First-principles data

As measured, unstrained Cu2MgS4Si (orthorhombic, Pmn21) has a band gap of 3.2 eV.
Task: estimate the TASK result for wurtz-stannite Cu2MgS4Si (+0.75% (100) biaxial strain).
Answer: theoretical Eg^dir 3.118 eV

Task: estimate the HSE06 hybrid DFT result for ordered Cd0.4Zn0.6Se [No. 119].
Answer: theoretical Eg^dir 1.846 eV and hole conductivity effective mass (directional harmonic mean) 0.299 m0

Q: What does HSE06 hybrid DFT give for NaO4Rb2Sb [No. 82] (keeping the K2NaSbO4 lattice) (remark: doubtful: it relaxed to a cell whose proportions differ from the given one's by over 8%)?
A: The theoretical Eg^dir is 4.567 eV.

Measurements on Al2BaS4 (cubic, Pa-3) find a band gap of 4.1 eV.
Task: estimate the WC result for Al2BaS4 [No. 97].
Answer: theoretical Eg^dir 3.917 eV